MgScHfFe (P4mm), (110) surface, 8.6 Å film / HSE12+SOC / workfunction: 3.82 eV
MgGa3 (Pm-3m, cubic), (111) surface, 11.9 Å thin film / r2SCAN+SOC (remark: doubtful) / workfunction: 3.93 eV
Rh5Ni4 (I4/mmm), (001) surface, 5.5 Å film / DFT-r2SCAN (remark: doubtful) / workfunction: 4.79 eV
Ba2Al (P-62m), (10-10) surface, 22.7 Å film / DFT-HSE06 / workfunction: 2.03 eV
SbSe2, freestanding sheet / DFT-r2SCAN / workfunction: 5.39 eV
FeIr2Pd (R3m), (11-20) surface, 4.0 Å film / DFT-PBEsol / workfunction: 4.74 eV
Rh3BSn (P4/mbm, tetragonal), (100) surface, 11.4 Å thin film / DFT-HSE06 / workfunction: 4.26 eV
Sc4Pd2NiZn (R-3m, rhombohedral), (11-20) surface, 11.5 Å thin film / optPBE-vdW / workfunction: 3.70 eV
LuPb2 (I4/mmm, tetragonal), (100) surface, 5.8 Å thin film / HISS / workfunction: 3.23 eV
PdAl4Si (I41/amd, tetragonal), (110) surface, 8.4 Å thin film / r2SCAN+SOC / workfunction: 4.49 eV
FeSi (Pm-3m, cubic), (110) surface, 5.8 Å thin film / DFT-PBEsol / workfunction: 5.04 eV
ScZrP2 (R-3m, rhombohedral), (11-20) surface, 3.7 Å thin film / r2SCAN+SOC / workfunction: 3.66 eV
W3Mo2Ge2Si8 (C2/m, monoclinic), (110) surface, 7.8 Å thin film / DFT (LDA) / workfunction: 4.56 eV
RuPt8 (I4/mmm, tetragonal), (110) surface, 17.6 Å thin film / r2SCAN+SOC / workfunction: 5.60 eV
W5Ag (Cmmm), (100) surface, 9.1 Å film / HISS / workfunction: 5.10 eV
PdAg4Sn (C2/m, monoclinic), (010) surface, 8.5 Å thin film / mBEEF / workfunction: 4.51 eV